DFT results

YRu4P2 [P42/mnm]
functional: HSE12s
density of states within about 0.4 eV of the Fermi level: 0.563 states/eV per atom

HgZn7S4Te4 [P3m1], P substituting for Te (site 4 of 4), 1 in 12
functional: hybrid DFT (HSE06)
computed widest gap near the Fermi level: 0.443 eV
computed gap between filled and empty levels: 0.000 eV

Zr4CoNi [I422], (100) surface, 6.3 Å film
functional: DFT (r2SCAN)
surface energy: 1.98 J/m²

(110) Mg$_4$In$_3$ surface [Immm, No. 71], 7.8 Å thick film
functional: MGGAC
work function: 3.89 eV

(110) Y$_5$Zn surface [P4/mmm, No. 123], 5.0 Å thick film
functional: DFT (PBEsol)
density of states within about 0.2 eV of the Fermi level: 2.049 states/eV per atom

(010) Sc$_3$BiS$_6$ surface [P2$_1$/m, No. 11], 5.6 Å thick film
functional: DFT (r2SCAN)
computed smallest direct gap: 2.047 eV

(111) L12 ScRh$_3$ surface, 6.7 Å thick film
functional: DFT (PBEsol)
work function: 4.50 eV

ordered PbS$_{0.75}$Se$_{0.25}$ [P2$_1$/m, No. 11]
functional: N12-SX
computed smallest direct gap: 1.012 eV